First-principles data

According to SCAN, Si3Sn [P-6m2] has a N(E) within ~0.2 eV of EF of 0.093 states/eV per atom.

According to DFT-HSE06, Ta2MoIr [Fm-3m] (on the lattice of Ta2NbIr) has a N(E) within ~0.2 eV of EF of 0.537 states/eV per atom and an average vF of 4.781 10⁵ m/s.

According to DFT-r2SCAN, W2TiSiC4 [P3m1] (+2% biaxial strain in the (0001) plane, other dimensions held) has a N(E) within ~0.2 eV of EF of 0.484 states/eV per atom, a strain energy of 14.11 meV per atom and a mean in-plane stress (negative in compression) of 8.810 GPa.

According to LAK, TaV2 Laves phase [Fd-3m] has a N(E) within ~0.2 eV of EF of 1.659 states/eV per atom.

At the HISS level, HfNb2 [P-62m] shows a N(E) within ~0.2 eV of EF of 1.060 states/eV per atom.

According to OFR2, Co4ErMn [F-43m] has a N(E) within ~0.2 eV of EF of 1.080 states/eV per atom, a spin polarization near EF of -78.19 % and a maximum spin magnetic moment on a single atom of 3.742 μB.

According to DFT-PBEsol, C4Mo2VW [Pmm2] has a N(E) within ~0.2 eV of EF of 0.445 states/eV per atom, a shear modulus (VRH average) of 224.8 GPa, a modulus of elasticity (Hill average) of 558.4 GPa, a Poisson's ratio (Hill) of 0.242, a longitudinal wave velocity of the polycrystalline aggregate of 8.155 km/s and an aggregate shear-wave velocity VS of 4.758 km/s.

According to DFT-HSE06, CoNbTi4 [P4/mmm] (+4.5% shear strain between [001] and [100]) has a N(E) within ~0.2 eV of EF of 0.760 states/eV per atom, a spin polarization near EF of -7.35 %, a maximum spin magnetic moment on a single atom of 1.683 μB, a strain energy of 7.669 meV per atom and a shearing stress (τ) of 3.234 GPa.

According to HISS, cubic Mn2RuSn [F-43m] has a N(E) within ~0.2 eV of EF of 0.299 states/eV per atom, a spin polarization near EF of 40.69 % and a maximum spin magnetic moment on a single atom of 4.315 μB.

At the AM05 level, Hf3N4Nb [Pmm2] shows a N(E) within ~0.2 eV of EF of 0.586 states/eV per atom.

According to DFT-r2SCAN, Mo4NbTi [F-43m] has a N(E) within ~0.2 eV of EF of 0.680 states/eV per atom.

According to TM, InSTe [Cmcm] (at 4.5 GPa) has a N(E) within ~0.2 eV of EF of 0.198 states/eV per atom.